Computed values

Crystal & Symmetry & Method & Result \\
\hline
MnFeAlB2 & C2/m & PBEsol & average bond length from Mn to its 6 closest atoms 2.119 angstrom; average bond length from Fe to its 6 closest atoms 2.140 angstrom \\
Co1 Mn2 Mo2 V1 & C2/m, #12 & r2SCAN & average bond length from Mn to its 6 closest atoms 2.361 angstrom; average bond length from V to its 6 closest atoms 2.335 angstrom \\
Bi3 Co2 Mn1 S6 & C2/m, #12 & PBEsol & average bond length from Mn to its 6 closest atoms 2.293 angstrom; average bond length from Co to its 6 closest atoms 2.244 angstrom \\